Computed values

Formula & Case & Method & Remark & Result \\
\hline
amorphous HfO$_2$ network & reaction Hf-O + H2S → Hf-SH + H-O of one molecule with one Hf-O bond, at one 2.48 Å bond picked as typical, with the attacked Hf bonded to 7 O, and the leaving O to 3 Hf at angles of 96° and 138° to the bond, in the product & r²SCAN+rVV10 & a learned potential made the glass; other bonds change too; the molecule falls apart with no barrier; the attacked bond doesn't fully break & d(Hf–O) between the attacked and leaving atoms 2.98 angstrom; Hf(attacked)–S(molecule) distance 2.66 angstrom; distance of the transferred hydrogen atom from the molecule's sulfur atom 2.50 angstrom; distance between the leaving O and the transferred H 0.98 angstrom \\
bare Ta(110) & surface Ta atom (bonded to 10 Ta, and to 2 Cl and W of the adsorbate; 0.1 Å above the adsorbate-free surface's top heavy atom) beside the adsorbed product of the step WCl4* → WCl3* + Cl* (earlier: WCl5 dissociates at its bond to Cl), coverage 0.81 per nm² & r²SCAN on r²SCAN+rVV10 geometries & the product may have lower forms & ground-state partial charge on Ta from Bader analysis 0.32 e; Ta Bader charge (core-hole state, incl. hole charge) -0.37 e \\
hexagonal lanthanum(III) oxide & chromium replacing lanthanum, charge -1, spin 2, about C1 symmetry, nucleus: O with 1 Cr at 2.00 Å and 3 La at 2.34 to 2.49 Å, 2.0 Å from the atom with the most spin, mean of 2 alike & DD-PBE0 on HSE06 geometries & - & ¹⁷O hyperfine coupling (A$_{xx}$ + A$_{yy}$ + A$_{zz}$)/3 1.22 MHz; ¹⁷O anisotropic HFCC A$_{aniso}$ (A∥ = A$_{iso}$ + 2A_aniso) 1.19 MHz; nuclear quadrupole coupling constant of ¹⁷O -1.46 MHz; net spin within the atom's Voronoi cell 0.048 electrons \\
S-modified Mo(110) (7.2 S nm⁻² added to the bare surface) & recoil ejection of MoS from the surface, kick along the outward normal to the group MoS as a whole with ligands that it shared with its neighbours, which has 10 Mo-Mo, 1 Mo-S and 3 S-Mo bonds to the surface and whose Mo lies 1.72 Å below the highest atom, 0.84 nm² cell at 0 K, one trajectory after a recoil of 11.58 eV & r²SCAN molecular dynamics & - & outward normal displacement Δz of MoS at 134.19 fs 3.52 angstrom; outward normal displacement Δz of MoS at 167.7 fs 4.04 angstrom; outward normal displacement Δz of MoS at 205.92 fs 4.55 angstrom; outward normal displacement Δz of MoS at 244.14 fs 5.02 angstrom \\
reactant complex of the gas-phase ligand exchange MoO2(acac)2 + Al(CH3)2Cl → MoO2(acac)Cl + Al(acac)(CH3)2 & singlet; acac: acetylacetonate & ωB97X-V & - & interatomic distance R(Mo-O) for the bond cleaved during the reaction 1.94 angstrom; molybdenum-oxygen bond order from Mayer analysis for the bond that the reaction breaks 1.13; interatomic distance R(Al-Cl) for the bond cleaved during the reaction 2.19 angstrom; aluminum-chlorine bond order from Mayer analysis for the bond that the reaction breaks 0.91; Mo–Cl distance (bond formed in the reaction) 4.26 angstrom; MBO of the Mo–Cl bond that forms in the reaction 0.00 \\
clean GaAs(110) & N atom (bonded to 2 C and Si, and to Ga of the surface) of intact adsorbed SiH(NMe2)3, coverage 0.74 per nm² & PBEsol ΔSCF on r²SCAN+rVV10 geometries & not checked against measurements & N 1s BE shift relative to N coordinated to 2 C and one Si in tris(dimethylamino)silane (TDMAS) vapor 0.50 eV \\
the reaction SiCl2F* → SiClF* + Cl* on Si-terminated HfSi(210) (axes b < c < a) & - & harmonic transition-state theory on optB88-vdW//rev-vdW-DF2 & the same calculation in rev-vdW-DF2 missed its lab check on barriers & decadic logarithm of the forward rate coefficient in s⁻¹ at 200 °C 12.0; decadic logarithm of the forward rate coefficient in s⁻¹ at 300 °C 12.2; decadic logarithm of the forward rate coefficient in s⁻¹ at 400 °C 12.3; log10 of the backward rate constant in site⁻¹ s⁻¹ at 300 °C and unit coverages 11.0 \\
SiI$_2$(ads) → SiI(ads) + I(ads) on tetragonal MoSi$_2$(110) (Mo/Si termination) & - & optB88-vdW//rev-vdW-DF2 & the same calculation in rev-vdW-DF2 missed its lab check; the saddle has no imaginary mode on a rigid slab & energy barrier for the surface reaction from the adsorbed initial state 0.01 eV; E$_a$,app (from the gas-phase reactant) -3.27 eV \\
monoclinic gallia & fluorine replacing oxygen next to a vacancy on the gallium sublattice, on the Ga site with 4 O neighbours at a mean 1.84 Å and the O site with 3 Ga neighbours at a mean 1.91 Å, net spin 3 μB at charge +1 and 2 μB at charge 0, in a metastable form at charge +1 & DFT (r2SCAN) & one charge would lose its carrier to a band; this method missed its lab check & ε(0/1+) − E$_v$ -0.07 eV; E$_c$ − ε(0/1+) 3.09 eV \\
cyclo[CCHCHCHCH] adsorbed on Mo/N-terminated β-Mo2N(001) & - & rev-vdW-DF2 & - & adsorbate net charge from Bader charge analysis -0.97 e; work function change upon adsorption at one adsorbate per 1.08 nm² -0.17 eV; maximum harmonic vibrational wavenumber of the adsorbate 3114 cm-1 \\
reaction Zr(MeCp)* + H* → Zr* + MeCpH* on Al-terminated D023-ZrAl3(110) & MeCpH: 1-methylcyclopentadiene & optB88-vdW//rev-vdW-DF2 & the same calculation in rev-vdW-DF2 missed its lab check; the path's real top is probably higher; a lower minimum lies just before the saddle; only an estimate, as no saddle converged & activation energy E$_a$ (reference: reactants adsorbed separately) 2.91 eV \\
rutile germanium oxide & molybdenum replacing germanium, net spin 0 μB at charge +2 and 1 μB at charge +1 & HISS & this method missed its lab check & ε(1+/2+) − E$_v$ 1.03 eV; E$_c$ − ε(1+/2+) 4.01 eV \\